First-principles data

Compound; Space group; Case; Theory; Remark; Result
tetragonal Mo2V3; I4/mmm, no. 139; -; DFT-PBEsol; -; "DOS near E_F (about ±0.2 eV) 0.964 states/eV per atom; arithmetic mean of the Voigt and Reuss shear moduli 55.41 GPa; polycrystalline Young's modulus (Hill) 153.9 GPa; second-order elastic constant C11 379.2 GPa; second-order elastic constant C12 148.4 GPa; second-order elastic constant C13 160.2 GPa"
tetragonal Mn2GeSe4; I-42m, no. 121; -; DFT (LDA); -; enthalpy of formation -0.27 eV atom⁻¹
La2Al2O2Se3S; Pmc21; -; DFT-PBEsol; -; "direction-averaged hole mass m_h (harmonic mean) 0.467 m0; arithmetic mean of the Voigt and Reuss shear moduli 41.54 GPa; polycrystalline Young's modulus (Hill) 106.4 GPa; ν_H 0.281; v_L (polycrystal) 4.957 km s⁻¹"
rhombohedral Zn2CdMg2Se5; R3m, no. 160; -; DFT-PBEsol; -; volume 25.0 Å^3/atom
trigonal AlRbSbH; P3m1, no. 156; -; HSEsol; -; calculated E_g^dir 2.315 eV
Ta2ZrV2N5; P3m1; on the lattice of Ta2NbV2N5; DFT-HSE06; -; DOS near E_F (about ±0.2 eV) 0.158 states/eV per atom
rhombohedral Cu3Mg2S4Te; R3m, no. 160; uniaxial strain ε = +3% along [0001]; PET-OMat-S (machine-learned potential); without LO-TO splitting; highest-frequency Γ mode without LO–TO splitting 391 cm⁻¹
KRbLaBiSe4; P2/m; -; PET-MAD-S 1.6 (machine-learned potential); -; volume 32.5 Å^3/atom
monoclinic GeSiN2O; Cc, no. 9; -; PET-OMAD-S (machine-learned potential); -; volume 12.9 Å^3/atom
β-Al3Y; -; -; DFT (LDA); doubtful: it includes the strain energy of another functional's geometry; ΔE relative to P63/mmc -4.62 meV atom⁻¹
monoclinic SnAg4Ni; C2/m, no. 12; using the PdAg4Sn cell parameters; MACE-MPA-0 (machine-learned potential); -; lowest optical phonon frequency at Γ (imaginary shown as negative) 40.27 cm⁻¹
rhombohedral Ga4AlAsBi4; R3m, no. 160; -; PET-OMAD-S (machine-learned potential); -; volume 29.9 Å^3/atom
monoclinic Pt2HfSe5Te; Cm, no. 8; -; r2SCAN+D3(BJ); doubtful; m_e* 0.80 m0
orthorhombic ordered YIn0.5Al0.5; Amm2, no. 38; -; MS1; -; volume 26.9 Å^3/atom
Zr3RhPd2Al3; P-62m; -; SevenNet-0 (machine-learned potential); doubtful: it relaxed to a cell whose proportions differ from the given one's by over 8%; volume 17.6 Å^3/atom
trigonal AlIn2P2As; P3m1, no. 156; +0.5% (0001) biaxial strain; PET-OMat-S (machine-learned potential); -; volume 25.6 Å^3/atom
monoclinic BiIn2SbS4; P2/m, no. 10; -; DFT (LDA); -; K_0 51 GPa
CdZn6S7; R3m; -; Stillinger-Weber (force field); -; volume 20.4 Å^3/atom
tetragonal Pt2Sc3Mg; P4/mmm, no. 123; -; DFT-HSE06; -; volume 19.3 Å^3/atom
hexagonal AlTi6Si; P-6m2, no. 187; -; PET-OMat-S (machine-learned potential); -; "second-order elastic constant C11 120.3 GPa; second-order elastic constant C12 157.1 GPa; second-order elastic constant C13 84.28 GPa; second-order elastic constant C33 205.2 GPa; second-order elastic constant C44 59.89 GPa"
B7P2Bi3Sb2; R3m; at 7.5 GPa; DFT-r2SCAN; -; volume 16.2 Å^3/atom
tetragonal AuNaC2; P4/mmm, no. 123; -; PET-OMat-S (machine-learned potential); -; volume 18.9 Å^3/atom
trigonal BiAlO4; P3121, no. 152; -; DFT-PBEsol; without LO-TO splitting; highest-frequency Γ mode without LO–TO splitting 825 cm⁻¹
Na2Al2Po3Te; Fmm2; -; vdW-DF-C09; -; volume 30.0 Å^3/atom